First-principles data

crystal & method & remark & reaction enthalpy at 298 K [eV] \\
\hline
reaction of TiF₄(g) with 2 Si₂Cl₆(g) and 6 H₂(g) to give TiSi₂(s), 2 SiF₂(g) and 12 HCl(g) & ωB97M(2) with measured sublimation enthalpies and rev-vdW-DF2's formation energy of the solid & the same calculation in ωB97M-V missed its lab check & 9.97 \\